First-principles data

With r2SCAN+D3(BJ)-ATM, we obtain for InGa3As4 (space group P-43m) a mean atomic volume of 23.8 Å³/atom.
Calculations on HfNb3O8 (space group Immm) with AM05 yield a near-Fermi-level density of states (DOS, window half-width ≈ 0.4 eV) of 0.310 states/eV per atom.